{"compound": "KNbSe₂", "space_group": "P6₃/mmc", "method": "DFT-LDA", "c33 [GPa]": 143.2, "c44 [GPa]": 44.41, "Hill-averaged Poisson ratio": 0.237, "v_L (polycrystal) [km s⁻¹]": 4.804, "aggregate shear-wave velocity V_S [km s⁻¹]": 2.819, "Debye temperature derived from elastic moduli [K]": 334.7}
{"compound": "BeCu₂GeS₄", "space_group": "C2", "method": "B3PW91", "lowest photon energy hν with α ≥ 10 μm⁻¹ [eV]": 3.314, "power reflection coefficient at 589 nm [%]": 21.25, "index of refraction n for 589 nm light": 2.710, "extinction coefficient k at 589 nm": 0.000, "index of refraction n for 193 nm light": 2.782, "extinction coefficient k at 193 nm": 1.080}
{"compound": "Ag₇Ir", "space_group": "Fm3̄m", "method": "r²SCAN", "DOS within ~0.2 eV of E_F [states/eV per atom]": 0.363}
{"compound": "Ag₂Al₂Cu", "space_group": "I4/mmm", "method": "SevenNet-0 (machine-learned potential)", "average volume per atom [Å3/atom]": 15.8}
{"compound": "F₆NPdSe₂", "space_group": "Cmmm", "method": "r2SCAN+D3(BJ)", "average volume per atom [Å3/atom]": 15.5}
{"compound": "C₁₄H₁₄N₄O₄", "space_group": "P1̄", "system": "at 4 GPa", "method": "DFT-LDA", "remark": "doubtful", "hole eff. mass (directional harmonic avg.) [m_0]": 6.085}
{"compound": "C₃₈H₅₂N₂O₂", "space_group": "P1̄", "method": "rVV10", "average volume per atom [Å3/atom]": 8.4}
{"compound": "Sn3Pb3C4Ge2", "space_group": "Pmm2", "method": "HSE", "calculated band gap [eV]": 0.00}
{"compound": "GaIn₂N₄Sc", "space_group": "Cmmm", "method": "WC", "calculated band gap [eV]": 0.82}
{"compound": "Se₄TaTe₂Ti₂", "space_group": "P3m1", "system": "+2% biaxial strain in the (0001) plane, other dimensions held", "method": "rev-vdW-DF2", "strain energy [meV/atom]": 7.943, "average in-plane normal stress (+ tensile, − compressive) [GPa]": 2.692}
{"compound": "Ta₂Ti₂W₃", "space_group": "R3̄m", "method": "HSEsol+SOC", "DOS within ~0.2 eV of E_F [states/eV per atom]": 0.897}
{"compound": "FeO₆Sr₂Zn", "space_group": "Fm3̄m", "method": "WC", "DOS within ~0.2 eV of E_F [states/eV per atom]": 0.416, "near-E_F spin polarization [%]": -85.81, "highest spin moment of any atom [μ_B]": 2.346}
{"compound": "Cu₆MoS₈Sn", "space_group": "F4̄3m", "method": "B3PW91", "calculated band gap [eV]": 2.15}
{"compound": "Al₆MoNb", "space_group": "P4/mmm", "system": "-4.5% uniaxial strain along [001]", "method": "mBEEF", "average volume per atom [Å3/atom]": 14.8}
{"compound": "Ga₂NSi₂Y₂", "space_group": "I4/mmm", "method": "r²SCAN", "E_f [eV per atom]": -0.49}
{"compound": "GaNiPdSiSr", "space_group": "Pma2", "method": "HSE", "E_f [eV per atom]": -0.64}